Calculated properties

Si(100)-(2×1), with one OH and one H on each dimer, and every OH on the same side of the row, reaction O-[C3H9Si]* + Ru(EtCp)2 → O-Ru(EtCp)* + [C3H9Si]EtCp (Ru(EtCp)2 = bis(ethylcyclopentadienyl)ruthenium) at a full inhibitor layer of (dimethylamino)trimethylsilane (bound by SiMe3(NMe2) + H* → SiC3H9* + C2H7N; 3.4 per nm²), less one molecule per cell,, 1.18 nm² cell / rev-vdW-DF2//r2SCAN+rVV10 (remark: not checked against measurements; from a constrained structure, not a true saddle) / transition-state level, with the zero of energy at the separated reactants 3.93 eV / activation energy Ea referenced to the adsorbed state 4.81 eV
deprotonation of aqueous HSO3⁻ to give SO3²⁻ and H⁺, ligand, in any protonation state: sulfite / ωB97M-V/SMD//B3LYP-D4 with no outer waters and a literature proton hydration energy (remark: this method missed its lab check; the method's mean absolute error on like measurements is 3.0 log units) / acid dissociation constant (pKa) at 25 °C 14.5 / standard Gibbs free energy change for the reaction at 25 °C 82.5 kJ mol⁻¹
tetragonal ordered PtCd0.5Zn0.5 (space group No. 123) / RPBE / unit-cell edge length a 2.9765 Å / unit cell dimension c 7.4216 Å [measured: a = 2.9, c = 7.24 Å (Guinier powder diffraction)]
rs-AlN with 41.7 cation% Sc, cell and ions relaxed to zero stress, single Al28Sc20N48 SQS cell / r2SCAN (remark: the same calculation in r2SCAN+rVV10 missed its lab check) / E − Ewz 24.6 meV per formula unit